Computed values

[rev-vdW-DF2] the reaction NH3* + O* → NH2* + OH* on Ni(111): stretched N-H bond length in the TS geometry (bond breaking) = 2.39 Å, H···O distance in the TS geometry (bond making) = 0.98 Å, imaginary frequency of the transition state (magnitude, rigid slab) = 167 cm-1, net adsorbate charge at the transition state from Bader analysis = -0.86 e, E_ZPE(TS) − E_ZPE(IS) = -0.12 eV
[rev-vdW-DF2] the reaction CHCHNH2* → CHCHNH* + H* on Si-terminated NiSi2(111): stretched N-H bond length in the TS geometry (bond breaking) = 1.46 Å, imaginary frequency of the transition state (magnitude, rigid slab) = 1301 cm-1, net adsorbate charge at the transition state from Bader analysis = -1.17 e, E_ZPE(TS) − E_ZPE(IS) = -0.16 eV
[rev-vdW-DF2] dissociation of adsorbed CNH into CN* and H* on Al-terminated Al3Ti(110): stretched N-H bond length in the TS geometry (bond breaking) = 1.56 Å, imaginary frequency of the transition state (magnitude, rigid slab) = 1131 cm-1, net adsorbate charge at the transition state from Bader analysis = -2.62 e, E_ZPE(TS) − E_ZPE(IS) = -0.19 eV
[rev-vdW-DF2] surface step NH3* + Br* → NH2* + HBr* on an Mo(110) slab carrying 6.2 preadsorbed Br atoms per nm², A = 1.12 nm² (remark: the barrier may be too high, as the path starts above the reactants' lowest state): stretched N-H bond length in the TS geometry (bond breaking) = 1.31 Å, H···Br distance in the TS geometry (bond making) = 1.72 Å, imaginary frequency of the transition state (magnitude, rigid slab) = 613 cm-1, net adsorbate charge at the transition state from Bader analysis = -0.59 e, E_ZPE(TS) − E_ZPE(IS) = -0.18 eV
[rev-vdW-DF2] CNH2* → CNH* + H* on N/Ti-terminated TiN(100): stretched N-H bond length in the TS geometry (bond breaking) = 1.36 Å, imaginary frequency of the transition state (magnitude, rigid slab) = 1466 cm-1, net adsorbate charge at the transition state from Bader analysis = 0.02 e, E_ZPE(TS) − E_ZPE(IS) = -0.16 eV
[rev-vdW-DF2] the reaction CHCHNH2* → CHCHNH* + H* on Al/Ni-terminated NiAl(110): stretched N-H bond length in the TS geometry (bond breaking) = 1.37 Å, imaginary frequency of the transition state (magnitude, rigid slab) = 1063 cm-1, net adsorbate charge at the transition state from Bader analysis = -0.95 e, E_ZPE(TS) − E_ZPE(IS) = -0.19 eV
[rev-vdW-DF2] CH2NH_ads → CH2N_ads + H_ads on aluminum-terminated theta-phase CuAl2(001): stretched N-H bond length in the TS geometry (bond breaking) = 1.56 Å, imaginary frequency of the transition state (magnitude, rigid slab) = 1281 cm-1, net adsorbate charge at the transition state from Bader analysis = -2.17 e, E_ZPE(TS) − E_ZPE(IS) = -0.22 eV
[rev-vdW-DF2] elementary step NH3(ads) + I(ads) → NH2(ads) + HI(ads) on tetragonal MoSi2(112) with Si termination: stretched N-H bond length in the TS geometry (bond breaking) = 2.56 Å, H···I distance in the TS geometry (bond making) = 1.64 Å, imaginary frequency of the transition state (magnitude, rigid slab) = 215 cm-1, net adsorbate charge at the transition state from Bader analysis = -0.76 e, E_ZPE(TS) − E_ZPE(IS) = -0.21 eV